First-principles data

Compound; Symmetry; Theory; Mean Bader basin volume (Co) [Å³]; Mean Bader basin volume (C) [Å³]; Mean Bader basin volume (O) [Å³]; Mean Bader basin volume (N) [Å³]; Mean Bader basin volume (H) [Å³]
C12H12CoN4O4; C2/c; r²SCAN+rVV10; 9.5; 9.4; 15.0; 14.7; 5.3